Computed values

Task: estimate the RPBE//rev-vdW-DF2 result for the reaction chd* → cyclo[CH2CHCHCHCHCH]* + H* on Ir(111) precovered with 1.9 hfac per nm² (1.61 nm² cell, chd: 1,3-cyclohexadiene, hfac: hexafluoroacetylacetonate) (remark: the clean surface's cell may differ in width).
Answer: difference in gas-referenced transition-state energy between the covered and clean surfaces (covered − clean) 0.80 eV

Task: estimate the r2SCAN on HSE06 geometries result for the complex formed by Si replacing Al and interstitial N in wurtzite AlN (space group P6_3mc) (charge -1, spin 1/2, about C1 symmetry, nucleus: Al with 4 N at 1.89 to 1.93 Å, 2.7 Å from the atom with the most spin) (remark: this charge is never the stable one; the isotropic part lacks core polarization).
Answer: isotropic component of the aluminum-27 hyperfine interaction -5.11 MHz and axial part b of the aluminum-27 hyperfine interaction (A∥ = A_iso + 2b) 6.11 MHz

Q: What does r2SCAN ΔSCF on r2SCAN+rVV10 geometries give for a surface Ga atom (bonded to 3 As, and to F of the adsorbate; 0.4 Å below the adsorbate-free surface's top heavy atom) beside reacted XeF2 (split into Xe (with no bond to the surface), F (on Ga) and F (on As)) on bare (110) face of In0.5Ga0.5As (0.69 nm⁻² coverage) (remark: its lab check passed, but had no case like this; the alloy is an ordered stand-in; its calibration, in a metal, may not carry over; other products may be lower)?
A: The Ga 2p3/2 core-level binding energy (CLBE, from the surface's pre-adsorption vacuum level, aligned to one measured peak) is 1121.66 eV.

Q: What does DD-PBE0 on HSE06 geometries give for B on N's site next to a vacancy of N in h-BN (space group P63/mmc) (at the measured lattice, charge 0, spin 1/2, about Cs symmetry)?
A: The net spin magnetization summed over all B sites is 0.83 electrons and the net spin magnetization summed over all N sites is 0.16 electrons.

Q: What does PBEsol with a finer k-mesh on r2SCAN+rVV10 geometries give for a WSi2(110)/FE-ZrO2(001) (Pca2_1)/WSi2(110) junction at zero bias (short circuit) (8 cation planes thick, tetragonal WSi2 strained to fit the film, abrupt single-domain model, polarization counted from cubic fluorite) (remark: the same calculation in r2SCAN+rVV10 missed its lab check; the electrode is strained by up to 7.2%; includes any change in the interface's bonding)?
A: The electron barrier with polarization pointing away from the electrode minus that with it pointing toward the electrode is -0.96 eV.

Q: What does r2SCAN+rVV10 give for CO2/m-HfO2(001) (clean surface) (molecular adsorbate, areal density 0.95 nm⁻²) (remark: the surface is metastable, as it has a lower form)?
A: The slab deformation energy is 2.30 eV, the adsorbate strain energy (distortion/interaction analysis) is 2.77 eV, the ΔE_int of the deformed adsorbate and slab is -7.37 eV, the nonlocal dispersion contribution to the adsorption energy is -0.29 eV, the zero-point vibrational energy difference upon adsorption is 0.08 eV and the harmonic wavenumber of the highest-frequency adsorbate mode is 1587 1/cm.

Task: estimate the r2SCAN+rVV10 result for a surface O atom (bonded to H and 3 Cu; 0.1 Å below the adsorbate-free surface's top heavy atom) beside reacted HBr (split into Br (on Cu) and H (on O)) on bare Cu2O(111) (coverage 0.81 per nm²) (remark: another termination may be more stable; the surface is metastable, as it has a lower form; includes a rearrangement of the slab; other products may be lower).
Answer: interatomic distance between bonded O and H atoms 0.97 angstrom, min. O-Cu bond distance 1.85 angstrom and maximum O–Cu bond length 1.94 angstrom

Q: What does r2SCAN+rVV10//rev-vdW-DF2 give for the Langmuir–Hinshelwood step Si2H6* + I* → SiH3SiH2* + HI* on I-precovered (5.9 I per nm²), Si-terminated Mo3Si(110) (A = 1.35 nm²) (remark: not checked against measurements; it may split as it lands)?
A: The ΔE_rxn (species adsorbed separately) is 0.07 eV.

Q: What does PBEsol ΔSCF on r2SCAN+rVV10 geometries give for a surface Ru atom (bonded to 3 H and 9 Ru, and to Si of the adsorbate; 0.2 Å above the adsorbate-free surface's top heavy atom) beside intact adsorbed SiH2 on Ru(0001)-(1×1)-H with H in all fcc hollows (0.99 nm⁻² coverage) (remark: its lab check passed, but had no case like this; a bond of the surface opens)?
A: The binding energy of the Ru 3d5/2 photoemission line (zero at the Fermi level, calibrated using one measured line) is 279.99 eV and the ΔBE(Ru 3d5/2) vs. the substrate peak is -0.01 eV.

Task: estimate the r2SCAN molecular dynamics result for the recoil ejection of F from the surface of pristine Ge(100) in the p(2×2) buckled-dimer reconstruction after an uptake of 7.8 F atoms nm⁻² (single trajectory, topmost F bonded to 1 surface Ge atom and given 5.425 eV of kinetic energy along the outward normal, 1.28 nm² supercell, T = 0 K).
Answer: increase in potential energy at t = 7.7 fs 1.64 eV, increase in potential energy at t = 17.56 fs 3.24 eV, increase in potential energy at t = 31.03 fs 4.07 eV, increase in potential energy at t = 45.42 fs 4.43 eV and increase in potential energy at t = 64.99 fs 4.66 eV

Q: What does LDA give for t-phase Hf0.5Zr0.5O2 (space group P42/nmc) with 6.25 cation% Mg and 6.25 cation% W (fully relaxed, single Hf14Zr14Mg2W2O64 SQS) (remark: not checked against measurements; the tetragonal cell is distorted, and is tetragonal only on average)?
A: The direction-averaged optical permittivity is 5.37.

Task: estimate the HSE06 ΔSCF on r2SCAN+rVV10 geometries result for a Cl atom (in C6H18ClInSbSi2; bonded to In; accepting an H bond from O) of the adsorbed product of the step O-InCl2* + Sb(SiMe3)3 → O-InCl(Sb(SiMe3)2)* + SiMe3Cl (earlier: InCl3 monomer binds at O-H and loses Cl as HCl) on OH-terminated α-cristobalite SiO2(101) bearing 4.9 single Si–OH groups per square nanometer (0.61 nm⁻² coverage) (remark: not checked against measurements; the product may have lower forms; less sure, as electrons probably drifted into a level that the hole pulls down).
Answer: Cl 2p3/2 core-level shift (CLS) from the line of Cl bound to In in gas-phase InCl3 -1.55 eV